DFT results

## vanadium monoboride [Pnma]
vdW-DF-cx results
computed energy band gap: 0.00 eV
observed: VB (Cmcm): band gap = 0 eV (metallic, no gap)

## Sr₃In₂O₄Te₂ [R3̄m]
HISS+SOC results
computed energy band gap: 0.00 eV